First-principles data

Q: What does DFT-PBEsol give for interstitial H at the Si-terminated CoSi2(111)/Ru(0001) coincidence interface (one solute atom per 0.86 nm², matched at 7:13 surface cells, rotated by 5.2°, Ru strained by 2% and 2%) (remark: not checked against measurements; an idealized interface, with no sites tried inside the Ru)?
A: The segregation energy at the most stable site, relative to an interstitial site in bulk CoSi2 (negative = favourable) is -0.89 eV.

Task: estimate the PBEsol on HSE06 geometries result for a vacancy of In in bixbyite In2O3 (space group Ia-3) (charge 0, spin 1/2, on the In site with 6 O at a mean 2.19 Å, about C2 symmetry, nucleus: In with 6 O at 2.11 to 2.22 Å, 4.83 Å from the atom with the most spin, mean of 2 alike) (remark: the isotropic part lacks core polarization).
Answer: isotropic part of the ¹¹⁵In hyperfine interaction -1.48 MHz and ¹¹⁵In dipolar hyperfine coupling T (A∥ = A_iso + 2T) 0.99 MHz